Calculated properties

| Compound | Symmetry | Case | Theory | Remark | Result |
|---|---|---|---|---|---|
| Sr2Ag5Ga5 | Pmmm | - | DFT-r2SCAN | - | bulk modulus K 69 GPa |
| Li3BiS3 | R-3 | - | DFT-r2SCAN | - | ε(0) 21 |
| Ca2Zr3O8 | C2/m | - | DFT-HSE06 | - | calculated band gap E_g 5.4 eV |
| CrWO4 | Cmmm | - | r2SCAN+DMFT at 600 K | with mostly assumed scattering | paramagnetic DMFT electronic thermal conductivity at 600 K 13.9 W/(m·K); S²σ (paramagnetic, DMFT, T = 600 K) 18.2 μW/(cm K²) |
| Mg2Sn3O8 | P6_3mc | - | DFT-HSE06 | - | magnetization M 0.0 μ_B/atom |
| MnRh4In3 | P4/mmm | - | DFT-r2SCAN | - | bulk modulus K 173 GPa |
| Cu2Ga2TeS3 | C2 | - | DD-r2SCANH with spin-orbit coupling | - | calculated band gap E_g 1.7 eV |
| (105) Sr2Ti2As2OF2 surface | I4/mmm | - | DFT-r2SCAN | - | E_vac − E_VBM 3.5 eV |
| SrZrP2 | R-3m | - | Boltzmann equation in r2SCAN | without scattering by electrons; metallic, and in good metals electrons carry most of the heat; the lattice part leaves out scattering by electrons, so may be too high | ratio of κ_L in the most conductive direction to that in the least conductive at 600 K (Boltzmann transport, r²SCAN) 1.02; lattice contribution to the thermal conductivity along the least conducting axis at 600 K, calculated by solving the BTE with the r²SCAN functional 4.30 W/(m·K); average lattice thermal conductivity at 600 K (r2SCAN) 4.35 W/(m·K) |
| GeSiSe3 | C2/m | - | r2SCAN+D4 | - | ε(0) 10 |
| (100) InAl2N3 surface | Cmc2_1 | - | r2SCAN+rVV10 | - | surface energy σ 2.2 J/m^2 |
| Ba8Ti3Nb4O24 | P3m1 | - | r2SCANh | - | calculated smallest direct gap 3.36 eV; calculated SOC-corrected band gap 3.35 eV; theoretical density 6.08 g/cm³; signed distance to the hull of all other phases (positive above) 20 meV per atom |
| Ba2ZnS3 | Pnma | - | r2SCAN+rVV10 | - | G 28 GPa; elastic modulus (E) 72 GPa |
| OsTe2 | Pnnm | - | DFT-r2SCAN | - | max. principal κ_L (300 K, BTE, r2SCAN) 38.82 W/(m·K) |
| Ba2InGaO5 | Imma | - | Boltzmann equation in r2SCAN | - | off-diagonal share of the lattice thermal conductivity at 300 K from r2SCAN Boltzmann transport 26.05 %; ratio of κ_L in the most conductive direction to that in the least conductive at 300 K (Boltzmann transport, r²SCAN) 1.88; lattice contribution to the thermal conductivity along the least conducting axis at 300 K, calculated by solving the BTE with the r²SCAN functional 1.29 W/(m·K); average phonon linewidth-to-frequency ratio at 300 K from the Boltzmann transport equation with r2SCAN 5.70 %; average lattice thermal conductivity at 300 K (r2SCAN) 1.74 W/(m·K) |
| CdCN2 | R-3m | - | evGW0 from r2SCAN | - | smallest direct gap from eigenvalue self-consistent GW0 4.31 eV |
| Ca6CdMnO8 | P4/mmm | - | r2SCAN+U | - | average volume per atom 13 Å3/atom |
| SrCa2Si2As4 | C2/c | - | DFT-HSE06 | - | calculated band gap E_g 1.5 eV |
| Ge2SiAs3 | C2/m | - | ensemble Monte Carlo (on r2SCAN's valleys corrected by HSE06) | with couplings borrowed from higher states | drop in electron drift velocity from its peak to its value at twice the peak field 8 %; maximum of the electron velocity–field curve 0.51 10⁷ cm/s; field required for 90% of maximum electron velocity 28 kV/cm; Monte Carlo electron mobility along the field 300 cm² V⁻¹ s⁻¹; mean electron energy ⟨E⟩ (F = 100 kV/cm) 0.199 eV; average electron velocity over the first 50 nm at 100 kV/cm 0.63 10⁷ cm/s |
| ZnSnNb2O8 | C2/c | temperature: 300, grain: 20 | Boltzmann equation in the hybrid HSE06 | - | HSE06-BTE ⟨κ_l⟩ at 300 K 4.48 W/(m·K); LTC in the most thermally resistive direction at 300 K from the phonon Boltzmann equation at the HSE06 level 3.09 W/(m·K); ratio of largest to smallest principal lattice thermal conductivity at 300 K from the phonon Boltzmann equation at the HSE06 level 1.99; HSE06-BTE average phonon linewidth normalized by frequency at 300 K 2.25 %; ratio of coherences' conductivity κ_C to total lattice thermal conductivity at 300 K (Boltzmann equation, HSE06) 14.43 %; isotropically averaged κ_ph for 20 nm grains at 300 K at the HSE06 level 2.56 W/(m·K) |
| Be2PN3 | Cmc2_1 | - | DFT-r2SCAN | - | G 195 GPa; elastic modulus (E) 456 GPa |
| Cs2Rb4O | I4/mmm | - | DFT-r2SCAN | - | heat of formation -0.4 eV atom⁻¹ |
| Ca4YO(BO3)3 | Cm | (010) surface | DFT-r2SCAN | - | surface energy σ 2.2 J/m^2 |
| Zn4Se3S | Pmn2_1 | - | r2SCAN+rVV10 with the gap of HSE06, with independent particles | - | thin-film extinction coefficient (k) at λ = 248 nm 0.74; refractive index n of the film at 248 nm 3.45 |
| KBa2Nb3O9 | P-3m1 | - | DFT-r2SCAN | - | 300 K resistivity of 8-nm-wide square nanowires from r2SCAN, corrected for spin-orbit interaction where applicable 39.0 μΩ·cm; τ_Drude(300 K) 23.6 fs; phonon-limited resistivity at 77 K from the Ziman formula (r2SCAN, including any spin-orbit correction) 0.65 μΩ·cm; ħω_p (r²SCAN) 3.80 eV; r2SCAN phonon-limited temperature coefficient of resistivity α at 300 K with any correction for spin-orbit coupling 0.506 % per K; maximum-to-minimum directional resistivity ratio from r2SCAN with any spin-orbit coupling correction 1.06 |
| ZrTiC | C2/m | - | DFT-r2SCAN | - | theoretical density 5.48 g/cm³; signed distance to the hull of all other phases (positive above) 49 meV per atom; cohesive energy (E_coh) 6.69 eV atom⁻¹; DOS at E_F 0.65 per eV per atom |
| Hg4TeSe2S | I-42m | temperature: 300 | Boltzmann equation in PBEsol | without scattering by electrons | average phonon thermal conductivity at 300 K from Boltzmann transport with the PBEsol functional 0.78 W/(m·K); lattice thermal conductivity along the least conductive direction at 300 K (BTE, PBEsol) 0.74 W/(m·K); PBEsol-BTE phonon thermal conductivity anisotropy factor (maximum/minimum) at T = 300 K 1.07 |
| BiSb2Te4 | R-3m | - | r2SCAN, from the Fermi surface | - | directionally averaged Drude plasma energy 4.92 eV |
| Sb2AsS2 | C2/m | - | r2SCAN+D4, harmonic | - | min. optical phonon freq. at Γ (DFT-r2SCAN, neg. if imag.) 24 cm⁻¹; r2SCAN wavenumber of the highest optical mode at Γ excluding the non-analytical term 329 cm⁻¹; lowest wavenumber of the cell-doubling phonons calculated with r2SCAN (negative if imaginary) -25 cm⁻¹; largest imaginary phonon frequency (r2SCAN, given as negative, 0 if none) -25 cm⁻¹; r²SCAN maximum phonon frequency ω_max 356 cm⁻¹ |
| Ge2S3 | C2 | - | r2SCAN+D4 | - | magnetization M 0.0 μ_B/atom |
| Cs2AgCd | R3m | - | DFT-PBEsol | - | ρ_ph(300 K) along the most conductive axis 22.38 μΩ·cm; maximum-to-minimum directional resistivity ratio 1.99; phonon-limited electrical resistivity at 77 K from the Ziman formula 6.36 μΩ·cm; phonon-limited (1/ρ)(dρ/dT) at T = 300 K 0.337 % per K; τ_Drude(300 K) 17.1 fs; PBEsol plasma energy 3.26 eV |
| Sm3Cu4Ge4 | Immm | - | DFT-r2SCAN | - | heat of formation -0.7 eV atom⁻¹ |